First-principles data

clean TiN (100) facet, reaction Ru(chd)(CO)3 → Ru(chd)(CO)2* + CO* (Ru(chd)(CO)3 = tricarbonyl(1,3-cyclohexadiene)ruthenium), 1.16 nm² cell
functional: RPBE//r2SCAN+rVV10
remark: r2SCAN+rVV10 missed its lab check on barriers
Ea from the adsorbed state: 0.91 eV
ΔETS (vs. separated reactants): 1.59 eV

aqueous [Ni(H₂P₂O₇)(H₂O)₅] complex, octahedral, triplet, ligand bound by 1 phosphoryl O, protonated at phosphoryl O ×2; ligand, in any protonation state: pyrophosphate
functional: ωB97M-V/SMD//B3LYP-D4 with no outer waters
IAO partial charge of Ni: 1.40 e
total IAO charge on coordinated H₂P₂O₇: -1.66 e
mean q_IAO per H₂O ligand: 0.05 e
most positive H atomic charge (IAO): 0.435 e
Ni spin population: 1.78

gas-phase reaction Zr2I8 → 2 ZrI4
functional: PBE0-D3(BJ)
remark: not checked against measurements
enthalpy change of dissociation at 298 K: 43.5 kJ/mol
molar reaction entropy at 298 K, 1 bar: 165 J/(mol K)

moncheite (platinum ditelluride), r2SCAN structure
functional: PBEsol
remark: without dispersion, so weakly bound layers or chains may lie too far apart
ρ₀λ product along a (constant mean free path approximation): 21.2 ×10⁻¹⁶ Ω m²
(ρ₀λ)_c, constant mean free path: 20.4 ×10⁻¹⁶ Ω m²
ρ0λ from the directionally averaged conductivity in the constant-mean-free-path approximation: 20.9 ×10⁻¹⁶ Ω m²